First-principles data

Within r2SCAN with HSE06 band edges, K(Ba) in gamma-Ba4Ta2O9 [No. 176] (site 4f at 1/3 2/3 0.13) (remark: further charges may be stable) is found to have a (+1/-1) defect level above the top of the valence band of 1.04 eV and a (+1/-1) defect level below the bottom of the conduction band of 4.55 eV.

Vac(In) in AgZnInTe3 [No. 8] was studied in HSE06 (remark: further charges may be stable), where its (-2/-3) defect level above the top of the valence band equals 0.68 eV and its (-2/-3) defect level below the bottom of the conduction band equals 0.34 eV.

Within r2SCAN with HSE06 band edges, interstitial O in Li2ScIO6 [R3] is found to have a (+2/+1) defect level above the top of the valence band of 1.32 eV, a (+2/+1) defect level below the bottom of the conduction band of 3.34 eV, a (+1/0) defect level above the top of the valence band of 1.50 eV, a (+1/0) defect level below the bottom of the conduction band of 3.17 eV, a (0/-2) defect level above the top of the valence band of 3.49 eV and a (0/-2) defect level below the bottom of the conduction band of 1.17 eV.

S on O's site in Te3SeO8 [P-1] (site 2i at 0.32 0.36 0.07) was studied in HSE06 (remark: further charges may be stable), where its (-2/-4) defect level above the top of the valence band equals 2.68 eV and its (-2/-4) defect level below the bottom of the conduction band equals 1.29 eV.

Vac(Se) in dialuminum triselenide [No. 9] (site 4a at 0.14 0.42 0.36) was studied in HSE06, where its (+2/0) defect level above the top of the valence band equals 0.81 eV, its (+2/0) defect level below the bottom of the conduction band equals 2.16 eV, its (0/-2) defect level above the top of the valence band equals 2.70 eV and its (0/-2) defect level below the bottom of the conduction band equals 0.27 eV.

Within HSE06, H(i) in AgCu2PS4 [No. 31] is found to have a (+1/-1) defect level above the top of the valence band of 1.06 eV and a (+1/-1) defect level below the bottom of the conduction band of 1.36 eV.

Within HSE06, Vac(Zn) in ordered Hg0.75Zn0.25S [No. 215] is found to have a (+4/+2) defect level above the top of the valence band of 0.53 eV, a (+4/+2) defect level below the bottom of the conduction band of 0.52 eV, a (0/-2) defect level above the top of the valence band of 0.71 eV and a (0/-2) defect level below the bottom of the conduction band of 0.33 eV.

C(O) in PtP2O6 [No. 53] (site 4g at 0.25 0.35 0.25) was studied in HSE06 (remark: further charges may be stable), where its (0/-1) defect level above the top of the valence band equals 2.04 eV, its (0/-1) defect level below the bottom of the conduction band equals 2.35 eV, its (-1/-2) defect level above the top of the valence band equals 3.77 eV and its (-1/-2) defect level below the bottom of the conduction band equals 0.62 eV.

Within PBE0, a Hf(Al)-S(N) pair in aluminium nitride is found to have a (+2/+1) defect level above the top of the valence band of 4.19 eV and a (+1/0) defect level above the top of the valence band of 5.00 eV.

A Mg(Ga)-Vac(P) pair in gallium monophosphide was studied in HSE06, where its (+2/0) defect level above the top of the valence band equals 0.30 eV, its (+2/0) defect level below the bottom of the conduction band equals 1.94 eV, its (0/-1) defect level above the top of the valence band equals 1.45 eV, its (0/-1) defect level below the bottom of the conduction band equals 0.79 eV, its (-1/-2) defect level above the top of the valence band equals 1.61 eV and its (-1/-2) defect level below the bottom of the conduction band equals 0.63 eV.

Al on Zn's site in CdZn4S5 [P3m1] (site 1b at 1/3 2/3 0.7) was studied in HSE06, where its (+1/0) defect level above the top of the valence band equals 2.52 eV and its (+1/0) defect level below the bottom of the conduction band equals 0.05 eV.

Te(i) in ordered MgTe0.25Se0.75 [No. 160] was studied in DD-RSH-CAM (remark: further charges may be stable), where its (0/-1) defect level above the top of the valence band equals 2.81 eV and its (0/-1) defect level below the bottom of the conduction band equals 0.42 eV.

Within HSE06, Vac(Tb) in Tb3WO6(BO3) [No. 173] (remark: further charges may be stable; 4f levels left out) is found to have a (+2/+1) defect level above the top of the valence band of 1.10 eV, a (+2/+1) defect level below the bottom of the conduction band of 3.76 eV, a (+1/-1) defect level above the top of the valence band of 1.68 eV, a (+1/-1) defect level below the bottom of the conduction band of 3.18 eV, a (-1/-2) defect level above the top of the valence band of 1.88 eV and a (-1/-2) defect level below the bottom of the conduction band of 2.98 eV.

Se(P) in BaP4Te2 [No. 62] (site 4c at 0.1 0.25 0.67) was studied in HSE06, where its (+1/-1) defect level above the top of the valence band equals 1.04 eV and its (+1/-1) defect level below the bottom of the conduction band equals 0.67 eV.

O(i) in α-molybdic anhydride was studied in r2SCAN+rVV10 with HSE06 band edges, where its (+2/+1) defect level above the top of the valence band equals 0.08 eV, its (+2/+1) defect level below the bottom of the conduction band equals 3.20 eV, its (+1/0) defect level above the top of the valence band equals 1.74 eV, its (+1/0) defect level below the bottom of the conduction band equals 1.53 eV, its (0/-2) defect level above the top of the valence band equals 2.81 eV and its (0/-2) defect level below the bottom of the conduction band equals 0.46 eV.

Al(Mg) in BaMg2Sb2 [No. 164] was studied in r2SCAN+rVV10 with HSE06 band edges, where its (+1/0) defect level above the top of the valence band equals 1.34 eV and its (+1/0) defect level below the bottom of the conduction band equals 0.02 eV.